Computed values

Crystal; Symmetry; Case; Method; Remark; Result
wurtzite GaN; P63mc; F on N's site next to Sc on Ga's site, net spin 0 μB at charge +2 and 1 μB at charge +1; HSE06; "one charge is never the lowest (negative U); one vibration describes it poorly; such barriers missed their lab check, and real ones can be far lower"; classical hole capture barrier at charge +1 from the configuration coordinate diagram 0.44 eV
InGaZnO4; P2/m; Li on Zn's site next to N on O's site, with its cations ordered, on the O site with 2 Ga + 2 Zn neighbours at a mean 2.03 Å, net spin 1 μB at charge -1 and 0 μB at charge -2; HISS; "the pair isn't bound at some charges; such barriers missed their lab check, and real ones can be far lower"; "height of the crossing point above the initial-state minimum in the configuration coordinate diagram, electron capture at q = -1 0.19 eV; Marcus barrier for electron capture in charge state -1 0.19 eV; classical hole capture barrier at charge -2 from the configuration coordinate diagram 0.92 eV; hole capture barrier from Marcus theory (initial charge state -2) 0.70 eV"
zinc monoxide; -; Cu–vacancy defect pair (Cu_{Zn}–V_{O}), total spin moment of 0 μB in the +1 charge state and 1 μB in the 0 charge state; DD-r2SCAN; "a lower electronic state was found; one charge is never the lowest (negative U); one vibration describes it poorly; from an extrapolated curve; such barriers missed their lab check, and real ones can be far lower"; "height of the crossing point above the initial-state minimum in the configuration coordinate diagram, electron capture at q = +1 0.11 eV; Marcus barrier for electron capture in charge state +1 0.17 eV; hole capture barrier from Marcus theory (initial charge state 0) 0.04 eV"
diamond cubic Si; Fd-3m; Bi on Si's site next to interstitial Ni, net spin 0 μB at charge +1 and 1 μB at charge 0; HSE06; "the pair isn't bound at some charges; such barriers missed their lab check, and real ones can be far lower"; "height of the crossing point above the initial-state minimum in the configuration coordinate diagram, electron capture at q = +1 0.12 eV; Marcus barrier for electron capture in charge state +1 0.05 eV"